Simulation summary

- rutile titanium(IV) oxide (P4₂/mnm, #136), Ag_Ti center, charge 0, spin 1/2, about D2h symmetry: r2SCAN on HSE06 geometries (remark: this charge is never the stable one) combined contribution of all silver atoms to the net spin magnetisation 0.38 electrons, combined contribution of all oxygen atoms to the net spin magnetisation 0.52 electrons, combined contribution of all titanium atoms to the net spin magnetisation 0.10 electrons